Crystal; Theory; Remark; Distance to the nearest Mo atom (at the easiest hop's saddle) [Å]; Height above the clean surface's outermost atom (at the easiest hop's saddle) [Å]; Bader charge (at the easiest hop's saddle) [e]; Magnitude of its Hirshfeld spin moment (at the easiest hop's saddle) [μB]
single Cu adatom on the Mo(110) surface whose outermost layer is one-quarter Mn; DFT (PBEsol); the added element's arrangement is assumed; 2.46; 2.01; -0.22; 0.01